{"formula": "2H-tungsten(IV) telluride", "case": "ultrathin sheet, 4-layer", "xc": "HSE06@PBE", "ionization energy [eV]": 4.73}